Calculated properties

vdW-DF3-opt1 gives monoclinic LaYSn2 intermetallic (space group Pm) an average DOS within approximately ±0.4 eV of the Fermi level of 0.688 states/eV per atom. HISS predicts that orthorhombic zirconium iridium phosphide (ZrIrP) (space group Pnma) has an average DOS within approximately ±0.4 eV of the Fermi level of 0.137 states/eV per atom. DFT (PBEsol) gives a neutral Se-on-Te antisite defect in tetragonal SeTeY2 (space group P4mm) (32-atom supercell) an average DOS within approximately ±0.4 eV of the Fermi level of 0.517 states/eV per atom. DFT (PBEsol) gives trigonal tantalum vanadium molybdenum carbide (Ta2VMoC2) (space group P3m1) an average DOS within approximately ±0.4 eV of the Fermi level of 0.424 states/eV per atom.